The recoil ejection of HfS from the surface of reconstruction of clean monoclinic HfO2(001) in which S was then put in place of O at 0.9 per nm² (HfS (bridging ligands included) given a 21.61 eV kick normal to and out of the surface, 5 Hf-O and 2 S-Hf bonds to the surface, Hf lying 0.88 Å below the top atom, 1.06 nm² lateral cell, 0 K, one MD run, desorbing fragment = kicked atoms with retained ligands, minus any fragments that broke loose) was studied in r2SCAN molecular dynamics, where its kinetic energy of the departing fragment along the normal (at 13.28 fs) equals 19.38 eV, its kinetic energy of the departing fragment along the normal (at 24.08 fs) equals 16.80 eV, its kinetic energy of the departing fragment along the normal (at 37.79 fs) equals 13.94 eV, its kinetic energy of the departing fragment along the normal (at 52.39 fs) equals 11.42 eV, its kinetic energy of the departing fragment along the normal (at 68.07 fs) equals 8.81 eV and its kinetic energy of the departing fragment along the normal (at 88.67 fs) equals 4.85 eV.